* cubic Ca3FeO4 (Pm-3m): rSCAN (remark: doubtful: the run may have ended in a false, metastable or unconverged electronic or spin state) calculated energy gap 0.00 eV
* orthorhombic CsMg2Cd2As3 (Pmmm), neutral point defect Cd_As (8-fold site), 32-atom supercell, referenced to the pure elements: r2SCAN formation energy 2.67 eV
* cubic Ta3Zn2N (P4_132), point defect Se_N, site fraction 1/4: PET-OMAD-S (machine-learned potential) ΔE_sub 4.04 eV
* triclinic MgZn3Ga2P2N8 (P1): PBEsol mh* (harmonic average over directions) 1.029 m₀, GH 97.75 GPa, Young's modulus (Voigt–Reuss–Hill average) 249.5 GPa, highest Γ-point phonon frequency of the simulation cell 915.1 cm-1, enthalpy of mixing ΔH_mix from the Pmn21 end members Mg2GaPN4 and Zn2GaPN4 -2.249 meV/atom, ν_VRH 0.276
* orthorhombic TiSn2 (Fddd), neutral point defect Vac_Sn (4-fold site), 36-atom cell, Ti-rich growth conditions: PBEsol formation energy 1.89 eV
* cubic BaSrUNiO6 (F-43m): r2SCAN (remark: doubtful) mh* (harmonic average over directions) 1.453 m₀
* trigonal Ba3CaIr2O9 (P-3m1), point defect N_O (next to 2 Ir), doped with 11.1% nitrogen: LDA mean density of states in a window of roughly ±0.4 eV centred on EF 0.281 states/eV per atom, net spin magnetic moment per cell 0.001 μ_B, largest local magnetic moment (spin contribution) 0.000 μ_B
* rhombohedral MgLa2GeO6 (R-3), point defect Si_Ge, site fraction 1/4: DD-RSH-CAM calculated largest energy gap near the Fermi level 7.090 eV, calculated E_LUMO − E_HOMO 7.090 eV
* trigonal Ba3FeTa2O9 (P-3m1): PBEsol transverse acoustic velocity vT in polycrystalline form 3.129 km s⁻¹, θD^el 437.0 K
* monoclinic Co3CuNi (Cm): PBEsol average volume per atom 10.6 Å^3/atom
* cubic YPtPdIn (F-43m), (1 1 0) slab, slab thickness = 7.1 Å: HSEsol mean density of states in a window of roughly ±0.2 eV centred on EF 0.497 states/eV per atom
* HfPdCu (I4mm), (110) surface, 7.1 Å film: HISS calculated energy gap 0.00 eV
* hexagonal Au7Cu2 (P-62m), (10-10) slab, slab thickness = 13.3 Å: r2SCAN average nearest-neighbor distance 2.672 angstrom, distance between the top and bottom atomic planes of the slab 11.53 angstrom, shortest interatomic distance 2.595 angstrom
* tetragonal CoNi4 (I4/m), (1 0 1) slab, slab thickness = 8.8 Å: HSE06 calculated energy gap 0.00 eV
* orthorhombic Mg4TeS3 (Amm2): r2SCAN formation energy per atom -1.44 eV atom⁻¹
* tetragonal Mg2LaPd2 (I4/mmm), (1 0 0) slab, slab thickness = 8.2 Å: HSE06 vacuum work function 3.52 eV